Calculated properties

When Mn2GeSe4 [Pnma] is calculated with r²SCAN shifted to the HSE06 gap, the refractive index at 589 nm (along a) is 3.16, the refractive index at 589 nm (along b) is 2.98 and the refractive index at 589 nm (along c) is 3.39.

When C10H16CoN2O4S4 [P21/c] is calculated with r²SCAN+rVV10 shifted to the HSE06 gap, the refractive index at 589 nm (at 36° from c) is 1.58, the refractive index at 589 nm (at 44° from a) is 1.88 and the refractive index at 589 nm (along b) is 1.90.

We ran r²SCAN shifted to the HSE06 gap on ScPaV2O8 [I-4] and found that its refractive index at 589 nm (across c) is 2.69 and its refractive index at 589 nm (along c) is 2.75.

We ran r²SCAN+rVV10 shifted to the HSE06 gap on Cs3Y2NpS6 [C2/m] and found that its refractive index at 589 nm (perpendicular to the ab plane) is 2.23, its refractive index at 589 nm (at 18° from a) is 2.54 and its refractive index at 589 nm (at 18° from b) is 2.55.